r2SCAN+U run on tetragonal cerium niobate finished: band gap pressure coefficient = -51.2 meV/GPa, computed band gap volume deformation potential = 6.09 eV, computed V(∂E_g^dir/∂V) = 5.21 eV, volume scaling exponent of the magnetic moment = 0.04, B = 119 GPa
r2SCAN meta-GGA run on triclinic Sr2InReN4 in No. 2 finished: band gap pressure coefficient = -43.1 meV/GPa, computed band gap volume deformation potential = 2.45 eV, B = 56.8 GPa
r2SCAN meta-GGA run on monoclinic BaEr2Si3O10 in No. 11 (remark: 4f levels left out) finished: band gap pressure coefficient = 53.0 meV/GPa, computed band gap volume deformation potential = -5.51 eV, computed V(∂E_g^dir/∂V) = -5.51 eV, B = 104 GPa
r2SCAN+rVV10 run on trigonal BaGaSb in No. 156 finished: band gap pressure coefficient = -13.5 meV/GPa, computed band gap volume deformation potential = 0.54 eV, computed V(∂E_g^dir/∂V) = 0.66 eV, B = 39.6 GPa